Calculated properties

We ran r2SCAN on CeOsSi (P4/nmm, No. 129) and found that its elastic shear modulus is 46.4 GPa, its elastic modulus is 118 GPa, its lateral contraction ratio ν is 0.27, its crystal density is 9.71 g/cm³, its bulk modulus is 78.7 GPa and its Ranganathan–Ostoja-Starzewski anisotropy index is 2.6.

We ran r2SCAN on Sr3Al2TaO9 (P-3m1) and found that its elastic shear modulus is 109 GPa, its elastic modulus is 272 GPa, its lateral contraction ratio ν is 0.25, its crystal density is 6.15 g/cm³, its bulk modulus is 180 GPa and its Ranganathan–Ostoja-Starzewski anisotropy index is 0.09.

We ran r2SCAN on IrAu₂Zn₅ (I4/mmm, No. 139) and found that its elastic shear modulus is 44.9 GPa, its elastic modulus is 122 GPa, its lateral contraction ratio ν is 0.36, its crystal density is 12.9 g/cm³, its bulk modulus is 149 GPa and its Ranganathan–Ostoja-Starzewski anisotropy index is 1.2.

We ran r2SCAN on In₄Ge (C2/m, No. 12) and found that its elastic shear modulus is 7.9 GPa, its elastic modulus is 22.3 GPa, its lateral contraction ratio ν is 0.42, its crystal density is 7.01 g/cm³, its bulk modulus is 43.6 GPa and its Ranganathan–Ostoja-Starzewski anisotropy index is 1.5.

We ran r2SCAN on Ba₆AgAu (R3̄, No. 148) and found that its elastic shear modulus is 6.6 GPa, its elastic modulus is 16.7 GPa, its lateral contraction ratio ν is 0.26, its crystal density is 4.27 g/cm³, its bulk modulus is 11.7 GPa and its Ranganathan–Ostoja-Starzewski anisotropy index is 0.28.

When Zr2TiIn (P4/mmm) is calculated with r2SCAN, the elastic shear modulus is 42.5 GPa, the elastic modulus is 111 GPa, the lateral contraction ratio ν is 0.31, the crystal density is 6.76 g/cm³, the bulk modulus is 94.1 GPa and the Ranganathan–Ostoja-Starzewski anisotropy index is 2.2.

When TmZn12 (I4/mmm) is calculated with r2SCAN, the elastic shear modulus is 62.0 GPa, the elastic modulus is 153 GPa, the lateral contraction ratio ν is 0.24, the crystal density is 8.16 g/cm³, the bulk modulus is 96.6 GPa and the Ranganathan–Ostoja-Starzewski anisotropy index is 0.17.

When ScPtGaAl (C2/m, No. 12) is calculated with r2SCAN, the elastic shear modulus is 61.9 GPa, the elastic modulus is 160 GPa, the lateral contraction ratio ν is 0.29, the crystal density is 8.19 g/cm³, the bulk modulus is 125 GPa and the Ranganathan–Ostoja-Starzewski anisotropy index is 0.65.

We ran r2SCAN on Sc₃AlO (Cmcm, No. 63) and found that its elastic shear modulus is 74.8 GPa, its elastic modulus is 181 GPa, its lateral contraction ratio ν is 0.21, its crystal density is 3.45 g/cm³, its bulk modulus is 103 GPa and its Ranganathan–Ostoja-Starzewski anisotropy index is 0.11.

When VFeCoNi (Pmmm, No. 47) is calculated with r2SCAN, the elastic shear modulus is 111 GPa, the elastic modulus is 278 GPa, the lateral contraction ratio ν is 0.25, the crystal density is 8.25 g/cm³, the bulk modulus is 182 GPa and the Ranganathan–Ostoja-Starzewski anisotropy index is 1.2.

We ran r2SCAN on Ca₂PtZn (Amm2, No. 38) and found that its elastic shear modulus is 22.7 GPa, its elastic modulus is 58.9 GPa, its lateral contraction ratio ν is 0.30, its crystal density is 5.81 g/cm³, its bulk modulus is 48.4 GPa and its Ranganathan–Ostoja-Starzewski anisotropy index is 0.14.

We ran r2SCAN+U on manganese(II) niobate (MnNb₂O₆) (Pbcn, No. 60) and found that its elastic shear modulus is 64.5 GPa, its elastic modulus is 169 GPa, its lateral contraction ratio ν is 0.31, its crystal density is 5.26 g/cm³, its bulk modulus is 146 GPa and its Ranganathan–Ostoja-Starzewski anisotropy index is 0.21. When it is measured, the density is 5.26 g/cm³ (columbite, pycnometry).

We ran r2SCAN on famatinite-type Cu₃AsSe₄ and found that its elastic shear modulus is 26.3 GPa, its elastic modulus is 70.1 GPa, its lateral contraction ratio ν is 0.33, its crystal density is 5.64 g/cm³, its bulk modulus is 68.6 GPa and its Ranganathan–Ostoja-Starzewski anisotropy index is 0.75. When it is measured, the shear modulus is 25.2 GPa (298 K, ultrasound), the Young's modulus is 70 GPa (298 K) and the density is 5.74 g/cm³ (298 K, pycnometric).

When Sc₂Pt₂In (Immm, No. 71) is calculated with r2SCAN, the elastic shear modulus is 40.9 GPa, the elastic modulus is 111 GPa, the lateral contraction ratio ν is 0.36, the crystal density is 10.2 g/cm³, the bulk modulus is 125 GPa and the Ranganathan–Ostoja-Starzewski anisotropy index is 1.5.

When Y₆InSe₃S₂ (C2/m, No. 12) is calculated with r2SCAN, the elastic shear modulus is 42.5 GPa, the elastic modulus is 108 GPa, the lateral contraction ratio ν is 0.27, the crystal density is 5.46 g/cm³, the bulk modulus is 76.7 GPa and the Ranganathan–Ostoja-Starzewski anisotropy index is 1.6.

We ran r2SCAN+U on Mg₁₄ZnCrO₁₆ (Pmmm, No. 47) and found that its elastic shear modulus is 120 GPa, its elastic modulus is 291 GPa, its lateral contraction ratio ν is 0.21, its crystal density is 3.93 g/cm³, its bulk modulus is 167 GPa and its Ranganathan–Ostoja-Starzewski anisotropy index is 0.27.

When CaCoO₃ (P1̄, No. 2) is calculated with r2SCAN+U, the elastic shear modulus is 43.8 GPa, the elastic modulus is 112 GPa, the lateral contraction ratio ν is 0.27, the crystal density is 4.31 g/cm³, the bulk modulus is 64.6 GPa and the Ranganathan–Ostoja-Starzewski anisotropy index is 3.0.

When Pd₄InBi (C2/m, No. 12) is calculated with r2SCAN, the elastic shear modulus is 20.7 GPa, the elastic modulus is 59.0 GPa, the lateral contraction ratio ν is 0.42, the crystal density is 11.7 g/cm³, the bulk modulus is 125 GPa and the Ranganathan–Ostoja-Starzewski anisotropy index is 4.7.

We ran r2SCAN on Th₂Hg (I4/mcm, No. 140) and found that its elastic shear modulus is 26.9 GPa, its elastic modulus is 72.0 GPa, its lateral contraction ratio ν is 0.34, its crystal density is 12.4 g/cm³, its bulk modulus is 74.4 GPa and its Ranganathan–Ostoja-Starzewski anisotropy index is 0.04.

When C4A3 (Ca₄Al₆O₁₃) (I4̄3m, No. 217) is calculated with r2SCAN, the elastic shear modulus is 35.3 GPa, the elastic modulus is 94.9 GPa, the lateral contraction ratio ν is 0.34, the crystal density is 2.59 g/cm³, the bulk modulus is 101 GPa and the Ranganathan–Ostoja-Starzewski anisotropy index is 0.09. Experiment gives it a density of 2.5 g/cm³ (sodalite type, single crystal, directly measured density).

We ran r2SCAN+rVV10 on Y₆MnSb₂ (P6̄2m, No. 189) and found that its elastic shear modulus is 38.6 GPa, its elastic modulus is 95.4 GPa, its lateral contraction ratio ν is 0.24, its crystal density is 5.50 g/cm³, its bulk modulus is 59.4 GPa and its Ranganathan–Ostoja-Starzewski anisotropy index is 0.25.

When MgRhBi2 (P-3m1) is calculated with r2SCAN, the elastic shear modulus is 25.2 GPa, the elastic modulus is 67.5 GPa, the lateral contraction ratio ν is 0.34, the crystal density is 9.45 g/cm³, the bulk modulus is 68.6 GPa and the Ranganathan–Ostoja-Starzewski anisotropy index is 1.2.

When Ca₃Rh₂Zn₉ (Immm, No. 71) is calculated with r2SCAN, the elastic shear modulus is 30.1 GPa, the elastic modulus is 79.1 GPa, the lateral contraction ratio ν is 0.31, the crystal density is 6.10 g/cm³, the bulk modulus is 69.1 GPa and the Ranganathan–Ostoja-Starzewski anisotropy index is 0.93.

When Hf₄Mn₃Ru (P4/mmm, No. 123) is calculated with r2SCAN, the elastic shear modulus is 74.6 GPa, the elastic modulus is 191 GPa, the lateral contraction ratio ν is 0.28, the crystal density is 12.4 g/cm³, the bulk modulus is 144 GPa and the Ranganathan–Ostoja-Starzewski anisotropy index is 0.33.

When BaIr₂GaSn (P4/nmm, No. 129) is calculated with r2SCAN, the elastic shear modulus is 38.4 GPa, the elastic modulus is 103 GPa, the lateral contraction ratio ν is 0.34, the crystal density is 10.8 g/cm³, the bulk modulus is 108 GPa and the Ranganathan–Ostoja-Starzewski anisotropy index is 0.13.

We ran r2SCAN on ordered LaMg₀.₅Zn₁.₅Ag₂ (P4̄m2, No. 115) and found that its elastic shear modulus is 15.8 GPa, its elastic modulus is 44.1 GPa, its lateral contraction ratio ν is 0.39, its crystal density is 7.15 g/cm³, its bulk modulus is 68.3 GPa and its Ranganathan–Ostoja-Starzewski anisotropy index is 1.1.

When Ti₄MoGa₃ (I4/mmm, No. 139) is calculated with r2SCAN, the elastic shear modulus is 50.6 GPa, the elastic modulus is 136 GPa, the lateral contraction ratio ν is 0.34, the crystal density is 6.63 g/cm³, the bulk modulus is 143 GPa and the Ranganathan–Ostoja-Starzewski anisotropy index is 4.5.

We ran r2SCAN on YRh₄Ga₃ (R3̄m, No. 166) and found that its elastic shear modulus is 55.2 GPa, its elastic modulus is 148 GPa, its lateral contraction ratio ν is 0.34, its crystal density is 9.77 g/cm³, its bulk modulus is 151 GPa and its Ranganathan–Ostoja-Starzewski anisotropy index is 0.41.

When Zr2V2C3 (C2/m) is calculated with r2SCAN, the elastic shear modulus is 135 GPa, the elastic modulus is 333 GPa, the lateral contraction ratio ν is 0.23, the crystal density is 6.12 g/cm³, the bulk modulus is 207 GPa and the Ranganathan–Ostoja-Starzewski anisotropy index is 0.50.

When NiGa₂GeO₆ (C2/c, No. 15) is calculated with r2SCAN+U, the elastic shear modulus is 82.1 GPa, the elastic modulus is 215 GPa, the lateral contraction ratio ν is 0.31, the crystal density is 5.87 g/cm³, the bulk modulus is 190 GPa and the Ranganathan–Ostoja-Starzewski anisotropy index is 0.67.

We ran r2SCAN on 2H-LiTaSe₂ and found that its elastic shear modulus is 52.7 GPa, its elastic modulus is 128 GPa, its lateral contraction ratio ν is 0.22, its crystal density is 7.97 g/cm³, its bulk modulus is 74.0 GPa and its Ranganathan–Ostoja-Starzewski anisotropy index is 0.23.

When ordered HfSb₀.₅As₀.₂₅P₀.₂₅ (P3̄m1, No. 164) is calculated with r2SCAN, the elastic shear modulus is 68.7 GPa, the elastic modulus is 174 GPa, the lateral contraction ratio ν is 0.27, the crystal density is 10.5 g/cm³, the bulk modulus is 124 GPa and the Ranganathan–Ostoja-Starzewski anisotropy index is 1.0.